Formula	Symmetry	Method	Remark	Result
CuZn2AlTe4	I-42m	DFT (r2SCAN)	-	hole mass (harmonic mean over directions) 0.316 m_e
ScNiAs	F-43m	DFT (r2SCAN)	-	hole mass (harmonic mean over directions) 0.272 m_e; shear modulus (Hill average) 74.11 GPa; Young's modulus (Hill average) 186.0 GPa; elastic constant C11 220.1 GPa; elastic constant C12 79.63 GPa
Au2SiS3	Cc	PBEsol+D3(BJ)	-	hole mass (harmonic mean over directions) 0.575 m_e
KCuC2	P4/mmm	SCAN	-	hole mass (harmonic mean over directions) 1.014 m_e
MgZn3Se4	P-43m	DFT (r2SCAN)	-	hole mass (harmonic mean over directions) 0.340 m_e
Cs2ZrBr5Cl	Cm	DFT (PBEsol)	doubtful	hole mass (harmonic mean over directions) 1.252 m_e
Li3SbSe2Te2	Cmm2	HISS	doubtful	hole mass (harmonic mean over directions) 1.066 m_e
Li2InAlS4	I-42m	DFT (r2SCAN)	-	hole mass (harmonic mean over directions) 1.361 m_e; highest zone-centre vibration of the computed cell 460.5 cm⁻¹